Calculated properties

At the RPBE level, the fcc Ir Σ7(321)[-111] symmetric tilt GB with F solute (GB solute coverage = 1.21 atoms nm⁻²) (remark: the same calculation in r2SCAN missed its lab check) shows a ΔE_seg of the lowest-energy segregation site vs. the most stable bulk Ir site (negative = favourable) of -1.54 eV.